TlSbF6 (thallium(I) hexafluoroantimonate) [No. 166] (initialized in the R-3m phase) was studied in MS1, where its atomic volume equals 18 Å3/atom. Within MEAM (force field), Ti3Co13 [P-6m2] (at 4 GPa) is found to have an atomic volume of 11 Å3/atom. C23H6F10O2S2 [No. 2] was studied in HSE06+D3(BJ) (remark: doubtful), where its orientationally averaged effective hole mass (harmonic average) equals 2.660 m0. ordered Ba0.5Sr0.5PbSe2 [No. 10] was studied in DFT (PBEsol), where its atomic volume equals 31 Å3/atom. Within EV93, rh-diindium trioxide (remark: doubtful) is found to have an orientationally averaged effective hole mass (harmonic average) of 1.760 m0. Within DFT (PBEsol), MoRuSi [No. 187] (lattice parameters set to MoRuGe values) is found to have an average DOS within approximately ±0.2 eV of the Fermi level of 0.406 states/eV per atom, a ⟨v_F⟩ of 4.967 10⁵ m/s, a Voigt–Reuss–Hill shear modulus of 86.60 GPa, a VRH-averaged elastic modulus E of 230.1 GPa, a c11 of 379.4 GPa and a c12 of 246.0 GPa. Within DFT (PBEsol), MoNi3 [No. 59] (ε_biax = +2.4% in the (001) plane, all other strains zero) is found to have an average DOS within approximately ±0.2 eV of the Fermi level of 0.864 states/eV per atom, a strain energy of 22.86 meV/atom and an avg. in-plane stress (+ = tension) of 12.52 GPa. Within MACE-MPA-0 (machine-learned potential), FePt4AgGa2 [No. 123] (remark: not the ground state) is found to have a c44 of 52.47 GPa, a Poisson's ratio from the Hill-averaged bulk and shear moduli of 0.383, an aggregate compressional wave velocity V_P of 3.904 km/s, a polycrystalline shear wave velocity of 1.703 km/s and an elastic Debye temperature θ_D of 231.1 K. Within DFT (r2SCAN), Rb2MoOCl5 [I4mm] (+1% biaxial strain in the (110) plane) is found to have an a of 7.089 Å, a lattice parameter c of 9.884 Å, a theoretical density of 3.077 g/cc, an average nearest-neighbor distance of 2.504 Å, a shortest Rb–neighbor distance in the first coordination shell of 3.497 Å and a longest center-to-vertex distance in the Rb coordination polyhedron of 3.593 Å. Within DFT (PBEsol), Sc3Cu2Cd [No. 123] is found to have a compression modulus of 88 GPa. Ba6Bi3Se2 [No. 139] was studied in DFT-LDA, where its ΔH_f equals -1.2 eV/atom. hcp aluminium [No. 194] (shear strain of +5.4% between the [0001] and [11-20] directions) was studied in DFT (r2SCAN), where its average DOS within approximately ±0.2 eV of the Fermi level equals 0.387 states/eV per atom and its ⟨v_F⟩ equals 14.80 10⁵ m/s.